{"compound": "low-density amorphous InGaZnO4 (4.75 g/cm³)", "system": "O vacancy holding one H (charge 0; as H on metal; the missing O was bonded to 2 In and 1 Ga; nearest metals Ga at 1.7 Å, In at 1.9 Å, Ga at 3.3 Å, In at 3.4 Å and Zn at 3.7 Å)", "method": "HSE06 on r²SCAN geometries", "remark": "not checked against measurements; a learned potential made the glass; this form is never the stable one in HSE06", "standard deviation of the complete electron paramagnetic resonance line shape from hyperfine coupling to indium, gallium and hydrogen nuclei [mT]": 689.7, "rms width of the whole ESR spectrum from In, Ga and H hyperfine coupling with the dominant nucleus omitted [mT]": 25.6, "unpaired-spin participation ratio relative to the cell size (about 170 atoms)": 0.018}